Calculated properties

The point defect Co_In in cubic In2O3 (charge -1, spin 3/2, on the In site with 6 O at a mean 2.19 Å, about C2 symmetry, nucleus: In with 6 O at 2.16 to 2.21 Å, 3.78 Å from the atom with the most spin, mean of 2 alike) was studied in PBEsol on HSE06 geometries, where its quadrupole coupling eQVzz/h of ¹¹⁵In equals 149 MHz and its net spin on the atom (in its Voronoi cell) equals 0.002 electrons.